Calculated properties

Within GGA-PBEsol, CaPbSn2O6 (Amm2, no. 38) is found to have a mean electron mass of 0.53 m_e.